First-principles data

At the r²SCAN+rVV10 level, In₂Te (space group P3̄m1, #164) shows a mean atomic volume of 30.1 Å³ per atom.